First-principles data

* Ga₂AlP₃ (space group P4̄m2, No. 115), neutral gallium-site vacancy (VGa) (site 2 of 3), 48-atom cell: HSE06 (remark: doubtful: the moment doesn't fit the electron count, so bands are partly filled on this k-mesh) computed widest DOS gap near the Fermi level EF 1.355 eV, computed E_gap (HOMO-LUMO) 0.000 eV, total magnetization of the cell 0.750 μ_B, maximum atom-resolved spin moment 0.086 μ_B
* AgCu₂ (space group I4/mmm, No. 139), neutral antisite silver on the copper sublattice (AgCu), 27-atom cell, Cu-rich: HSE06 (remark: doubtful: it includes the strain energy of another functional's geometry) formation energy E_f 0.1 eV
* LaAgOSe (space group P4/nmm, No. 129): r2SCAN+D3(BJ)-ATM effective mass of electrons 0.30 m_e
* CsNiCl3-type rubidium cobalt trichloride: HISS (remark: doubtful: the cells may be in different spin or electronic states, so their differences needn't come from the stated change) computed bandgap energy 4.2 eV